r2SCAN+rVV10 gives a free-standing (112) slab of tetragonal (P42/nmc) Hf0.5Zr0.5O2 with 8 cation layers (indexed on a 3.6 × 3.6 × 5.2 Å cell, Hf and Zr in alternate planes, with 1 NH3 taken up on each face per 37 Å² cell) (remark: not checked against measurements; it may have no barrier to the lower form; sensitive to the arrangement of H; only metastable; the k-mesh can miss a band edge) an EA (bulk band edge, higher-vacuum-level surface) of 2.57 eV and an EA (bulk band edge, lower-vacuum-level surface) of 2.44 eV.
HSE06 on r2SCAN geometries gives an O atom (bonded to 2 In and 2 Zn; 3.56 Å from the defect) at interstitial H (charge -1; as a hydroxyl; nearest metals In at 2.3 Å, In at 2.5 Å, Zn at 2.5 Å, Zn at 2.6 Å and Zn at 2.7 Å) in a-InGaZnO (In:Ga:Zn = 2:1:3) (remark: such values missed their lab check; a learned potential made the glass; metals trap two of the electrons, and in HSE06 such forms are almost never as stable as charge +1) a ¹⁷O quadrupolar coupling constant C_Q of 3.32 MHz.
RPBE ΔSCF on r2SCAN+rVV10 geometries gives a surface Rh atom (bonded to 9 Rh, and to Cl of the adsorbate; 0.1 Å above the adsorbate-free surface's top heavy atom; one of 4 alike) beside intact adsorbed MoCl5 on uncovered (111) face of rhodium (coverage 1.01 per nm²) (remark: its lab check passed, but had no case like this; includes a rearrangement of the slab) a Rh 3d5/2 binding energy (referenced to the Fermi level, calibrated to one measured line) of 306.87 eV and a XPS chemical shift of Rh 3d5/2 from the substrate component of -0.34 eV.
r2SCAN predicts that an O atom (bonded to 1 In and 3 Zn at 1.95 to 2.23 Å) in amorphous In-Ga-Zn oxide (In:Ga:Zn = 2:1:2) (defect-free, quenched sample 5) (remark: such values missed their lab check; a learned potential made the glass) has a ¹⁷O quadrupolar coupling constant C_Q of 2.92 MHz and a quadrupole asymmetry parameter η of 0.74.
optB88-vdW//rev-vdW-DF2 gives the reaction HCOOH* → COOH* + H* on Ru(0001) precovered with 2.9 TMM per nm² (1.02 nm² cell, tmm: trimethylenemethane) (remark: the same calculation in rev-vdW-DF2 missed its lab check on clean surfaces' barriers; the barrier may be far too high, as the top wasn't joined to the reactant; any barrier to entering the layer is left out; no saddle, as the path falls straight to the products) a maximum energy along the proposed reaction path, relative to the gas-phase reactant of 0.12 eV.
HSE06 on r2SCAN geometries predicts that an O atom (bonded to 1 In and 2 Ga at 1.82 to 2.11 Å) in amorphous oxide of In and Ga in the atomic ratio 1:5 (defect-free, quenched sample 7) (remark: such values missed their lab check; a learned potential made the glass) has a ¹⁷O quadrupolar coupling constant C_Q of 6.32 MHz.
PBE0-D3(BJ) on r2SCAN+rVV10 geometries predicts that the reaction Si-O + H2S → Si-SH + H-O of one molecule with one Si-O bond in amorphous SiOCN with 11% H (modelled as Si40O40N18C10H14) (at one 1.66 Å bond picked as typical, with the attacked Si bonded to 2 O, 1 N and 1 C, and the leaving O to 2 Si at an angle of 120° to the bond) (remark: barely checked against measurements; the glass is a bond-switching model; probably about 0.2 eV too low, to judge by coupled cluster on molecules; the attacked bond doesn't fully break) has an energy of the transition state with respect to the separated reactants (free molecule and glass) of 2.42 eV and a barrier to reaction from the molecule's energetically most favourable state beside the bond of 2.47 eV.
PBE0-D3(BJ)//ωB97X-D3(BJ) predicts that the gas-phase proton-transfer reaction Ta(CH3O)2I3 + CH3OH → Ta(CH3O)3I2 + HI (remark: the same calculation in ωB97M-V missed its lab check on transition metals' reaction enthalpies) has an enthalpy of reaction at 298 K of -13.0 kJ mol⁻¹.
harmonic transition-state theory on rev-vdW-DF2 gives the elementary step Mo((CH3)3CN)2Cl2* → Mo((CH3)3CN)2Cl* + Cl* on an B-precovered (24.0 nm⁻²) Mo(110) slab (1.75 nm² cell) (remark: this method missed its lab check on clean surfaces' barriers; an adsorbed state may be short-lived; the barrier may be far too high, as the path may not begin at the reactant's lowest pose; the search may have missed a lower arrangement of the layer; no saddle was found on the path; may be too fast, as any rise to the separated fragments isn't counted) a log10 of the forward rate coefficient in s⁻¹ at 200 °C of 4.5, a log10 of the forward rate coefficient in s⁻¹ at 300 °C of 6.4 and a log10 of the forward rate coefficient in s⁻¹ at 400 °C of 7.8.
DD-r2SCAN gives Pt at an interstitial site in sapphire (Al2O3) (net spin 1 μB at charge +3 and 0 μB at charge +2) (remark: the same atoms are lower as another defect; a lower electronic state was found; such values missed their lab check) an emission bandwidth at 0 K for electron capture by a center of charge +3 of 0.81 eV and a PL band width W(0 K) for hole capture by the +2 state of 0.74 eV.
HSE06 predicts that a Ni dopant on a Ti site in Pb2ZrTiO6 (R3m, no. 160) has a nearest-neighbour Ni–O distance, charge state -4 of 1.81 Å and a magnitude of the Ni displacement from its lattice site for defect charge -4 of 1.18 Å.
HSE06 on r2SCAN geometries predicts that a Zn atom (neighbours O at 1.94, 1.95 and 1.98 Å; nearest metal Ga at 3.01 Å; 1.77 Å from the defect) at an O vacancy (charge +1; the missing O was bonded to 2 Ga and 1 Zn; nearest metals Ga at 1.6 Å, Zn at 1.8 Å, Ga at 3.1 Å, Zn at 3.3 Å and Ga at 3.5 Å) in amorphous oxide of Ga and Zn in the atomic ratio 2:1 (remark: a learned potential made the glass; this form is never the stable one in HSE06) has a s contribution to the local spin moment in the PAW sphere of 0.042 electrons, a p-orbital spin population in the atom's PAW sphere of 0.035 electrons and a d contribution to the atomic spin moment inside the PAW sphere of 0.003 electrons.
r2SCAN+rVV10 predicts that tetragonal SrTiO3(001) with TiO2 termination, initially bare, after uptake of 0.8 HCl/nm² (1.21 nm² cell) has a no. of broken back bonds (whole cell) of 0.
PBEsol on r2SCAN+rVV10 geometries predicts that a shorted capacitor of polar (Pca21) Hf0.5Zr0.5O2 (111) between Ir(111) electrodes (6 cation planes thick, ordered alloy, fcc Ir strained to fit the film, abrupt single-domain model, polarization counted from cubic fluorite, with 1/2 O added and 1/2 H added for each outermost cation at its top interface, polarized away from the top interface) (remark: not checked against measurements) has a change in conduction band offset at the top electrode relative to the stoichiometric interface of 0.40 eV.
rev-vdW-DF2 predicts that the reaction Co(acac)2* → Co(CH3C(O)CHC(CH2)O)(acac)* + H* on Si-terminated CoSi2(111) precovered with 4.7 I per nm² (1.49 nm² cell, acac: acetylacetonate) (remark: the layer rearranges into a higher form than its reference, and a lower one may exist) has a C-H bond length in the transition state (breaking bond) of 1.57 Å, a ν_imag of the transition state (magnitude, slab frozen) of 1004 cm^-1, a Bader charge on the adsorbate in the transition state (net) of -1.42 e and a zero-point energy correction to the forward activation energy of -0.18 eV.
transition-state theory with Eckart tunneling on PW6B95-D3(BJ)//ωB97X-D3(BJ) predicts that the gas-phase reaction of Co(CH2CHCH2)(CO)2 with CH3CH2I giving the oxidative-addition product Co(CH2CHCH2)(C2H5)I(CO)2 (remark: the same calculation in ωB97M-V missed its lab check on rates; may be far slower at low pressure; backside and radical paths weren't searched) has a log10 k at 100 °C (high-pressure limit, k in cm³ molecule⁻¹ s⁻¹) of -31.7, a log10 k at 200 °C (high-pressure limit, k in cm³ molecule⁻¹ s⁻¹) of -28.3, a log10 k at 300 °C (high-pressure limit, k in cm³ molecule⁻¹ s⁻¹) of -26.0 and a log10 k at 400 °C (high-pressure limit, k in cm³ molecule⁻¹ s⁻¹) of -24.4.